First-principles data

With r²SCAN+rVV10 shifted to the HSE06 gap, we obtain for C30H15IN9 [P1] a direct absorption onset at α = 10 μm⁻¹ of 1.46 eV and a theoretical maximum power conversion efficiency of a 0.5 μm thick solar cell from direct absorption of 7.8 %.
Calculations on K2AgC2O6 [C2/m] with r²SCAN shifted to the HSE06 gap yield a direct absorption onset at α = 10 μm⁻¹ of 1.88 eV and a theoretical maximum power conversion efficiency of a 0.5 μm thick solar cell from direct absorption of 24.6 %.
With r²SCAN+U+rVV10 shifted to the HSE06 gap, we obtain for MnCs2GeCl6 [Fm-3m] a direct absorption onset at α = 10 μm⁻¹ of 4.19 eV, a direct optical absorption coefficient α at λ = 589 nm of 0.00 per μm and a theoretical maximum power conversion efficiency of a 0.5 μm thick solar cell from direct absorption of 0.5 %.
With r²SCAN shifted to the HSE06 gap, we obtain for antiperovskite Na3OCl a direct absorption onset at α = 10 μm⁻¹ of 4.90 eV, a direct optical absorption coefficient α at λ = 589 nm of 0.00 per μm and a theoretical maximum power conversion efficiency of a 0.5 μm thick solar cell from direct absorption of 0.9 %.
With r²SCAN+rVV10 shifted to the HSE06 gap, we obtain for GdNaCs2At6 [Fm-3m] a direct absorption onset at α = 10 μm⁻¹ of 4.50 eV, a direct optical absorption coefficient α at λ = 589 nm of 0.00 per μm and a theoretical maximum power conversion efficiency of a 0.5 μm thick solar cell from direct absorption of 1.1 %.
With r²SCAN shifted to the HSE06 gap, we obtain for WCaRa2O6 [Fm-3m] a direct absorption onset at α = 10 μm⁻¹ of 4.79 eV, a direct optical absorption coefficient α at λ = 589 nm of 0.00 per μm and a theoretical maximum power conversion efficiency of a 0.5 μm thick solar cell from direct absorption of 0.0 %.
Calculations on AlBa2SbO6 [Fm-3m] with r²SCAN shifted to the HSE06 gap yield a direct absorption onset at α = 10 μm⁻¹ of 5.57 eV, a direct optical absorption coefficient α at λ = 589 nm of 0.00 per μm and a theoretical maximum power conversion efficiency of a 0.5 μm thick solar cell from direct absorption of 0.7 %.
With r²SCAN shifted to the HSE06 gap, we obtain for InAgTl2F6 [Fm-3m] a direct absorption onset at α = 10 μm⁻¹ of 4.85 eV, a direct optical absorption coefficient α at λ = 589 nm of 0.00 per μm and a theoretical maximum power conversion efficiency of a 0.5 μm thick solar cell from direct absorption of 0.0 %.
Calculations on ThFr2I6 [Fm-3m] with r²SCAN+rVV10 shifted to the HSE06 gap yield a direct absorption onset at α = 10 μm⁻¹ of 4.20 eV, a direct optical absorption coefficient α at λ = 589 nm of 0.00 per μm and a theoretical maximum power conversion efficiency of a 0.5 μm thick solar cell from direct absorption of 0.0 %.
With r²SCAN shifted to the HSE06 gap, we obtain for cubic pyrochlore scandium pyrogermanate a direct absorption onset at α = 10 μm⁻¹ of 6.31 eV, a direct optical absorption coefficient α at λ = 589 nm of 0.00 per μm and a theoretical maximum power conversion efficiency of a 0.5 μm thick solar cell from direct absorption of 0.0 %.
Calculations on K4MgNp3O12 [Im-3m] with r²SCAN shifted to the HSE06 gap yield a direct absorption onset at α = 10 μm⁻¹ of 4.54 eV, a direct optical absorption coefficient α at λ = 589 nm of 0.00 per μm and a theoretical maximum power conversion efficiency of a 0.5 μm thick solar cell from direct absorption of 0.0 %.
Calculations on titanium orthosilicate [F-43m] with r²SCAN shifted to the HSE06 gap yield a direct absorption onset at α = 10 μm⁻¹ of 6.11 eV, a direct optical absorption coefficient α at λ = 589 nm of 0.00 per μm and a theoretical maximum power conversion efficiency of a 0.5 μm thick solar cell from direct absorption of 0.0 %.
With r²SCAN+rVV10 shifted to the HSE06 gap, we obtain for Fr2NaCmI6 [Fm-3m] a direct absorption onset at α = 10 μm⁻¹ of 5.06 eV, a direct optical absorption coefficient α at λ = 589 nm of 0.00 per μm and a theoretical maximum power conversion efficiency of a 0.5 μm thick solar cell from direct absorption of 0.0 %.
With r²SCAN+U shifted to the HSE06 gap, we obtain for Cs2TlFeF6 [Fm-3m] a direct absorption onset at α = 10 μm⁻¹ of 4.94 eV, a direct optical absorption coefficient α at λ = 589 nm of 0.00 per μm and a theoretical maximum power conversion efficiency of a 0.5 μm thick solar cell from direct absorption of 0.0 %.
With r²SCAN+U+rVV10 shifted to the HSE06 gap, we obtain for NiPbCs2Br6 [Fm-3m] a direct absorption onset at α = 10 μm⁻¹ of 2.95 eV, a direct optical absorption coefficient α at λ = 589 nm of 0.00 per μm and a theoretical maximum power conversion efficiency of a 0.5 μm thick solar cell from direct absorption of 6.2 %.
Calculations on V2Ca3Si3O12 [P-1] with r²SCAN+U shifted to the HSE06 gap yield a direct absorption onset at α = 10 μm⁻¹ of 5.52 eV, a direct optical absorption coefficient α at λ = 589 nm of 0.00 per μm and a theoretical maximum power conversion efficiency of a 0.5 μm thick solar cell from direct absorption of 2.4 %.
Calculations on AlInCs2Cl6 [Fm-3m] with r²SCAN+rVV10 shifted to the HSE06 gap yield a direct absorption onset at α = 10 μm⁻¹ of 4.01 eV, a direct optical absorption coefficient α at λ = 589 nm of 0.00 per μm and a theoretical maximum power conversion efficiency of a 0.5 μm thick solar cell from direct absorption of 0.0 %.
Calculations on Rb2MnGeBr6 [Fm-3m] with r²SCAN+U+rVV10 shifted to the HSE06 gap yield a direct absorption onset at α = 10 μm⁻¹ of 3.46 eV, a direct optical absorption coefficient α at λ = 589 nm of 0.00 per μm and a theoretical maximum power conversion efficiency of a 0.5 μm thick solar cell from direct absorption of 3.9 %.
Calculations on Ra2ScNpO6 [Fm-3m] with r²SCAN shifted to the HSE06 gap yield a direct absorption onset at α = 10 μm⁻¹ of 3.50 eV, a direct optical absorption coefficient α at λ = 589 nm of 0.00 per μm and a theoretical maximum power conversion efficiency of a 0.5 μm thick solar cell from direct absorption of 1.3 %.
Calculations on V3SrO9 [C2221] with r²SCAN shifted to the HSE06 gap yield a direct absorption onset at α = 10 μm⁻¹ of 1.65 eV and a theoretical maximum power conversion efficiency of a 0.5 μm thick solar cell from direct absorption of 26.1 %.
Calculations on RuBaOF4 [Pbcm] with r²SCAN shifted to the HSE06 gap yield a direct absorption onset at α = 10 μm⁻¹ of 2.06 eV and a theoretical maximum power conversion efficiency of a 0.5 μm thick solar cell from direct absorption of 20.7 %.
Calculations on Li4CuOsO6 [C2] with r²SCAN shifted to the HSE06 gap yield a direct absorption onset at α = 10 μm⁻¹ of 1.44 eV and a theoretical maximum power conversion efficiency of a 0.5 μm thick solar cell from direct absorption of 26.4 %.
With r²SCAN+rVV10 shifted to the HSE06 gap, we obtain for RbCsBrCl [F-43m] a direct absorption onset at α = 10 μm⁻¹ of 6.65 eV, a direct optical absorption coefficient α at λ = 589 nm of 0.00 per μm and a theoretical maximum power conversion efficiency of a 0.5 μm thick solar cell from direct absorption of 0.0 %.
With r²SCAN shifted to the HSE06 gap with spin–orbit coupling, we obtain for Zr2At3Br3 [P-62m] a direct absorption onset at α = 10 μm⁻¹ of 1.33 eV, a direct optical absorption coefficient α at λ = 589 nm of 24 per μm and a theoretical maximum power conversion efficiency of a 0.5 μm thick solar cell from direct absorption of 19.2 %.